First-principles data

Within AM05, a two-dimensional (2D) nanosheet of ZrF4 in Ccce (3-layer-thick film) is found to have a computed band gap of 5.5 eV. Within MACE-MPA-0 (machine-learned potential), the point defect Ge(Bi) in LaBiO2Te in I4mm (sublattice concentration 1/5) is found to have a substitution energy of 0.4 eV.